First-principles data

Compound	System	Method	Remark	⁶⁷Zn isotropic hyperfine parameter A_iso [MHz]	⁶⁷Zn hyperfine principal value (smallest in magnitude) [MHz]	Zinc-67 principal hyperfine parameter A of intermediate magnitude [MHz]	Zinc-67 principal hyperfine parameter A of largest magnitude [MHz]
amorphous Ga-Zn-O with Ga:Zn = 1:2	Zn atom (neighbours O at 1.96, 2.08 and 2.08 Å; nearest metal Zn at 2.75 Å; 1.72 Å from the defect) with the most spin in its sphere at an O vacancy (charge +1; the missing O was bonded to 1 Ga and 2 Zn; nearest metals Zn at 1.7 Å, Ga at 1.9 Å, Zn at 2.5 Å, Zn at 3.4 Å and Zn at 3.4 Å)	LAK on r²SCAN geometries	not checked against measurements; a learned potential made the glass; the isotropic part lacks core polarization; this form is never the stable one in HSE06	330	320	320	350
a-InGaZnO (In:Ga:Zn = 2:1:3)	Zn atom (neighbours O at 1.86, 1.86 and 1.98 Å; nearest metal Zn at 3.01 Å; 2.18 Å from the defect) at an O vacancy (charge +1; the missing O was bonded to 2 In, 1 Ga and 1 Zn; nearest metals In at 1.9 Å, Zn at 2.2 Å, Ga at 2.3 Å, In at 2.8 Å and Zn at 3.7 Å)	r²SCAN	not checked against measurements; a learned potential made the glass; the isotropic part lacks core polarization; this form is never the stable one in HSE06	3.1	0.7	-2.3	10.9
amorphous In-Zn-O with In:Zn = 1:2	Zn atom (neighbours O at 1.86 and 1.89 Å; nearest metal In at 3.01 Å; 1.89 Å from the defect) at an O vacancy (charge +1; the missing O was bonded to 1 In and 3 Zn; nearest metals Zn at 1.9 Å, Zn at 2.5 Å, In at 2.5 Å, Zn at 2.7 Å and Zn at 3.0 Å)	LAK on r²SCAN geometries	not checked against measurements; a learned potential made the glass; the isotropic part lacks core polarization; this form is never the stable one in HSE06	252	241	246	267
InGaZnO4 with an amorphous structure	Zn atom (neighbours O at 1.88, 1.95 and 2.01 Å; nearest metal In at 2.99 Å; 1.8 Å from the defect) at an O vacancy (charge +1; the missing O was bonded to 3 In and 1 Zn; nearest metals Zn at 1.8 Å, In at 2.0 Å, In at 2.3 Å, In at 2.5 Å and Ga at 3.6 Å)	HSE06 on r²SCAN geometries	not checked against measurements; a learned potential made the glass; the isotropic part lacks core polarization; this form is never the stable one in HSE06	151	143	145	165